DFT results

ZnS(110) covered by LaGe by r2SCAN -> interface energy per unit area -1.16 J/m^2
fluorine at an interfacial interstitial position in the ScSi(010)/Si(001) contact, 1.69×10¹⁴ per cm² by r2SCAN (remark: the Fermi level reaches a band edge; an idealized interface; this method failed its lab check) -> n-type SBH -0.03 eV, SBH for holes 0.81 eV
CaAg(001)/RuSi(110) by r2SCAN+rVV10 (remark: this method failed a lab check: work of separation) -> ideal work of separation 2.41 J/m^2
HfO2/InGaSb2 interface by r2SCAN (remark: a learned potential made the glass; this method failed its lab check) -> gate dielectric density 8.912 g/cm³, optical permittivity of the dielectric 4.128
Al(001) contact on Si(001) with interfacial Si replaced by Ga, 1.69×10¹⁴ per cm² by HSE06 (remark: another sort of site lies lower; the contact is strongly strained; an idealized interface; the same calculation in r2SCAN failed its lab check) -> E(impurity at interface) − E(impurity in bulk Si) -0.88 eV
indium replacing silicon at the interface between Sc3Si5(11-20) and Si(001), 1.12×10¹⁴ per cm² by HSE06 (remark: the reference site may not be converged; an idealized interface; the same calculation in r2SCAN failed its lab check) -> E(impurity at interface) − E(impurity in bulk Si) -1.14 eV, energy of segregation to the interface from within Sc3Si5 0.11 eV, site energy inside Sc3Si5 with respect to that inside Si -1.25 eV
W2B on GaN(000-1) by r2SCAN -> interface energy per unit area 2.59 J/m^2
cubic La2O3(110)/Bi2Al4O9(100) interface by r2SCAN+rVV10 with HSE06 band edges -> valence band offset E_v(La2O3) − E_v(Bi2Al4O9) 0.01 eV, conduction band offset E_c(La2O3) − E_c(Bi2Al4O9) 1.06 eV
TiN(001) on B-ended ZrB2(0001) (aluminium diboride structure) by r2SCAN+rVV10 -> ideal work of separation 2.84 J/m^2, metal–substrate work of adhesion W_a (not exceeding 2σ_metal) 2.84 J/m^2, vertical distance across the interface 2.31 angstrom
ZrW2(100)/CaSb2O6(10-12) by r2SCAN+rVV10 with HSE06 band edges (remark: this method failed a lab check: a barrier's change between two metals on one substrate) -> Schottky barrier height for electrons 0.41 eV, Schottky barrier height for holes 4.40 eV
Ge(110) covered by TiCr2 by r2SCAN -> interface energy per unit area 0.55 J/m^2
VPt on GaAs(001) by r2SCAN -> interface energy per unit area 0.98 J/m^2
largely disordered AlPt/HfO2 interface, with 2 interfacial O atoms per nm² by r2SCAN (remark: a learned potential made the glass; this method failed its lab check) -> metal gate effective work function 3.998 eV
In2Se3-oct/Cu2WS4 bilayer by r2SCAN+rVV10 with HSE06 band edges (remark: this method failed a lab check: barrier for holes) -> valence band offset E_v(Cu2WS4) − E_v(In2Se3-oct) 0.502 eV
TiAl(101)–Ca-terminated orthorhombic perovskite-type CaZrO3(010) interface by r2SCAN+rVV10 with HSE06 band edges -> Schottky barrier height for electrons 0.92 eV
Au(111)–In2O3(11−20) (corundum type) interface by r2SCAN+rVV10 with HSE06 band edges -> Schottky barrier height for electrons -0.08 eV